First-principles data

gas-phase reaction BMe2(OEt) → BMe2(OH) + C2H4 by r2SCAN-D4//PBE0-D3(BJ) (remark: not checked against measurements) => heat of reaction at 298 K (ΔH, negative if exothermic) 64.3 kJ mol⁻¹
Mo adatom on free-standing graphene with a divacancy having 4 edge C atoms substituted by N by r2SCAN+rVV10 (remark: not checked against measurements; leaving the opening costs more) => out-of-plane migration barrier through the layer from the landing site 0.34 eV
reaction Ir(EtCp)(cod)* → Ir(cyclo[C(CHCH3)CHCHCHCH])(cod)* + H* on Ir(111) precovered with 7.4 O per nm², 1.61 nm² cell, cod: 1,5-cyclooctadiene by harmonic transition-state theory on RPBE//rev-vdW-DF2 (remark: may be too fast, as any rise to the separated fragments isn't counted) => decadic logarithm of the reactive sticking coefficient at 300 °C in the absence of blocking by the layer -19.1
CH3CHC adsorbed on Co(0001) by rev-vdW-DF2 => nearest surface Co distance from adsorbate C 1.87 angstrom, max. C-C bond length (adsorbate) 1.51 angstrom, intra-adsorbate C–H bond length 1.10 angstrom
monolayer MoSe2 on a polar monolayer of α-In2Se3-type Ga2Se3, 2×2 on √3×√3 cells, rotated by 30°, the polar layer strained to fit, the polar layer's dipole towards MoSe2, which lies on its fourfold side by HSE06 on r2SCAN+rVV10 geometries (remark: not checked against measurements) => valence band maximum relative to the vacuum above (at 0.50 of the way from Γ to K in the supercell's folded zone) -5.440 eV, projected weight of the highest-energy valence band state on layer 1 from the bottom 100 %, projected weight of the highest-energy valence band state on layer 2 from the bottom 0.00 %, conduction band minimum relative to the vacuum above (at K in the supercell's folded zone) -3.803 eV, layer-projected weight of the conduction band minimum (CBM) on layer 1 from the bottom 0.00 %, layer-projected weight of the conduction band minimum (CBM) on layer 2 from the bottom 100 %
CaAg2Ge2 (I4/mmm) by r2SCAN + Boltzmann transport (remark: this method missed its lab check) => electron-phonon resistivity at 673 K along [100] 33.1 uOhm cm, phonon-limited electrical resistivity along c at 673 K 19.6 uOhm cm, phonon-limited electrical resistivity at 673 K, averaged over directions 27.0 uOhm cm
(107)[010] symmetric tilt boundary of C11b-MoSi2 by r2SCAN => largest cavity radius, center to nearest nucleus 2.11 angstrom
tetragonal (P4mm) BaTiO3(001) sandwiched between SrO-terminated SrMoO3(001) electrodes under short-circuit conditions, 17 cation planes with TiO2 outermost, SrMoO3 (Pm-3m perovskite) strained to the film's in-plane cell, sharp-interface monodomain model by r2SCAN+rVV10 (remark: not checked against measurements; carriers spilled into the film in r2SCAN+rVV10, so barriers and fields reflect a pinned band edge, not the interface) => mid-film out-of-plane polarization as a fraction of the bulk value 74 %